Computed values

ScTiPd2 (space group P4/mmm)
functional: PET-OMat-S (machine-learned potential)
lowest zone-centre optic mode frequency (negative when imaginary): 86.76 cm⁻¹

IrRh5Si4 (space group C2/m, #12)
functional: r²SCAN
density of states N(E) averaged over approximately EF ± 0.4 eV: 0.236 states/eV per atom
highest zone-center phonon frequency of the computed cell: 439.9 cm⁻¹
mixing energy relative to Ir3Si2 and Rh3Si2 in the P-3m1 structure: 5.526 meV/atom